DFT results

With rVV10, we obtain for CFN (space group Imm2) (at 2 GPa) a hole mass (harmonic mean over directions) of 2.538 m_e.
Calculations on FeO$_6$Sb$_2$ (space group #162) (P-31m configuration, 33% heteroatomic pairs) with PBEsol+DMFT yield a largest lasting moment of a d shell in the paramagnet of 4.613 μB and a largest instantaneous moment of a d shell of 4.656 μB.
Calculations on AgCa$_2$S$_4$Sb (space group #74) (Imma configuration, 62% heteroatomic pairs) with MACE-MPA-0 (machine-learned potential) yield an energy of formation of -1.10 eV per atom.
With rev-vdW-DF2, we obtain for Bi$_2$Ge$_3$Se$_2$Te$_4$ (space group #160) a volume of 28.8 Å³ per atom.
Calculations on GeLi$_2$Se$_4$Sn (space group #8) with HSE yield a theoretical band gap of 2.04 eV.
Calculations on ZrTiPt2Si2 (space group P-4m2) with GGA-PBEsol yield a hole mass (harmonic mean over directions) of 0.613 m_e, a shear modulus (Hill average) of 70.49 GPa, a Young's modulus (Hill average) of 186.3 GPa, an elastic constant C11 of 280.0 GPa and an elastic constant C12 of 102.0 GPa.
With GGA-PBEsol, we obtain for CoInY (space group #12) an elastic Debye temperature of 246.2 K.
Calculations on LaPtGaN (space group P4/nmm) (-1.2% uniaxial strain along [100]) with optB88-vdW yield a density of states within about 0.2 eV of the Fermi level of 0.323 states/eV per atom.
With HSE, we obtain for CoGaRuTa (space group #216) (+2% biaxial strain in (111), no Poisson relaxation) a density of states within about 0.2 eV of the Fermi level of 0.247 states/eV per atom, a spin polarisation near the Fermi level of 99.52 % and a largest spin moment on one atom of 1.551 μB.
With r2SCAN+rVV10, we obtain for LuFeGe2 (space group Cmcm) a density of states within about 0.2 eV of the Fermi level of 0.754 states/eV per atom.
With LDA, we obtain for HRhS$_2$ (space group #31) (ε$_{biax}$ = +0.8% in the (010) plane) an energy relative to the unstrained cell of 1.040 meV/atom and a mean in-plane stress, positive in tension of 1.556 GPa.
With GGA-PBEsol, we obtain for As$_7$Ga$_3$InSb$_3$ (space group #160) (at the lattice parameters of InGa$_3$Al$_3$As$_7$) a density of states within about 0.4 eV of the Fermi level of 0.289 states/eV per atom.
With WC, we obtain for AlCr$_2$O$_6$Y (space group #146) a largest spin moment on one atom of 2.727 μB.
Calculations on TaMoRu3Co3 (space group P-4m2) with r²SCAN yield a density of states within about 0.2 eV of the Fermi level of 0.843 states/eV per atom.
Calculations on HgTe (space group P63/mmc) with GGA-PBEsol yield an energy of formation of 0.00 eV per atom. When HgTe (F-43m) is measured, the formation enthalpy is -0.176 eV/atom (298 K).
Calculations on Si3CS8 (space group C2) with GGA-PBEsol yield a volume of 23.9 Å³ per atom.